TASK gives LiAuS in Fddd a computed Eg,dir^TASK − Eg,fund^TASK of 0.02 eV.
G0W0 with spin-orbit coupling gives LuScN2 in R-3m a computed bandgap of 0.89 eV.
r2SCAN+rVV10 fit to orders predicts that Cs2CoMnF6 in I4/mmm (transition: Curie) has a Curie-Weiss temperature from energy mapping of -225 K, a width of the magnon spectrum from mapping the energies of magnetic orders onto a spin model of 39 meV and a Dsw (energy-mapping method) of 341 meV Å². When Cs2CoMnF6 (12R, R-3m) is measured, the Curie-Weiss temperature is -61 K.
DFT-HSE06 predicts that TlCuZrS3 in Cmcm has a magnetic moment of 0.00 μB per atom.
DFT-r2SCAN gives LiCeIr in Pnma an average volume per atom of 19.4 A^3/atom.
DFT-PBE predicts that Ta7Rh3B8 in P6/mmm has a computed bandgap of 0.00 eV.
the Bethe-Salpeter equation (on r2SCAN's bands) predicts that TlB2F7 in R-3m has a BSE binding energy of the lowest singlet exciton of 2.491 eV, a splitting between the lowest singlet and the lowest bright exciton of 0.000 meV, an energy spacing from the lowest singlet exciton (S1) to the first nondark one of 0.000 meV, a total oscillator strength f_tot of the first bright exciton of 5.23 per nm³, a f_osc (first bright exciton, optimal polarization) of 15.7 per nm³ and a singlet–triplet energy gap ΔEST of 2111.1 meV.
r2SCAN+rVV10 gives LaAuSeS in Pbcm a density of 7.98 g/cm^3, an E_compound − E_competing phases of 51 meV/atom and an atomization energy per atom of 5.00 eV per atom.
DFT-HSE06 gives Cs5AuSe2 in Imm2 a computed smallest direct gap of 2.66 eV, a density of 3.69 g/cm^3 and an E_compound − E_competing phases of 40 meV/atom.
r2SCAN+rVV10 gives Ta14Re2PdSe2 in I4/mmm (non-spin-polarized) a density of 15.73 g/cm^3, an atomization energy per atom of 7.81 eV per atom and a N(EF) of 0.485 per eV per atom.
DFT-r2SCAN predicts that KPt2Ge2 in I4/mmm has a magnetic moment of 0.00 μB per atom.
DFT-r2SCAN predicts that CaPd2 in P63/mmc has a magnetic moment of 0.00 μB per atom.
r2SCAN+U gives Fe2Cr2O5F3 in Amm2 a magnetic moment of 0.42 μB per atom.
DFT-r2SCAN gives CsAu5Si2P8 in Pm a G of 18 GPa and an E-modulus of 47 GPa.
HSE06+D3 predicts that ordered SrI0.5Cl1.5 in P3m1 has a computed bandgap of 5.60 eV.
r2SCAN+U gives PbCoTc2O6 in R3 a formation enthalpy of -1.49 eV per atom.
r2SCAN+rVV10 predicts that SrGeTeO6 in P312 has a formation enthalpy of -2.03 eV per atom.
DFT-r2SCAN gives CrVF5 in C2/c a density of 3.61 g/cm^3, an E_compound − E_competing phases of 47 meV/atom and an atomization energy per atom of 4.82 eV per atom.
DFT-PBE predicts that Th2OsTe2 in P-3m1 has a density of 8.78 g/cm^3 and an atomization energy per atom of 5.83 eV per atom.
r2SCAN+rVV10 predicts that NaCuMn2O6 in P63/mcm has an average volume per atom of 11.8 A^3/atom.
DFT-r2SCAN gives Hf5Sn4 in P63/mcm a formation enthalpy of -0.44 eV per atom.
r2SCAN+rVV10 predicts that Ba2Fe(CN)6 in P-3 has a formation enthalpy of -0.46 eV per atom.
r2SCAN+U predicts that NaGdTiGeO6 in Pc (remark: the magnetic order is undecided) has a maximum magnetic moment on an individual atom of 6.87 Bohr magnetons, a spontaneous magnetization of 0.76 T and a lowest energy among non-FM spin configurations, referenced to FM of 0.0 meV per magnetic atom.
r2SCAN+rVV10 predicts that Ag2MnO2 in C2/m has a magnetic moment of 0.00 μB per atom.
r2SCAN+rVV10 predicts that Ra(PF6)2 in P-4m2 has a formation enthalpy of -3.15 eV per atom.
DFT-r2SCAN gives nickel metasilicate in R-3 an average volume per atom of 8.7 A^3/atom.
r2SCAN+rVV10 gives CaPbP2Se6 in Pc a formation enthalpy of -0.74 eV per atom.
DFT-r2SCAN gives YCuZn in Pnma a formation enthalpy of -0.35 eV per atom.
r2SCAN with independent particles and HSE06's gap, at long wavelengths predicts that ZnPdTeO6 in P312 (gap: HSE06, wavelength: 589, thickness: 500) has a long-wavelength refractive index (IPA) of 2.33 and a Δn(ω→0) in the IPA of 0.245.
r2SCAN+U predicts that KVF4 in Cmcm has a magnetic moment of 0.00 μB per atom.
r2SCAN+rVV10 predicts that α-rubidium telluride has a formation enthalpy of -1.20 eV per atom.
r2SCAN+rVV10 predicts that NiCoTc2O6 in R-3 has a maximum magnetic moment on an individual atom of 2.38 Bohr magnetons, a spontaneous magnetization of 0.11 T and a lowest energy among non-FM spin configurations, referenced to FM of -215.3 meV per magnetic atom.